Q: What does DFT-r2SCAN give for a Zn atom (bonded to 4 O; 3.72 Å from the defect) at interstitial H (charge -1; as a hydroxyl; nearest metals Ga at 2.5 Å, Zn at 2.5 Å, In at 2.6 Å, In at 2.6 Å and Zn at 3.3 Å) in a-InGaZnO$_{4}$ obtained at a quenching rate of 3 K ps⁻¹ (remark: such values missed their lab check; a learned potential made the glass; it may ionize in a larger cell; metals trap two of the electrons, and in HSE06 such forms are almost never as stable as charge +1)?
A: The ⁶⁷Zn C_Q is 16.0 MHz and the η (EFG) is 0.38.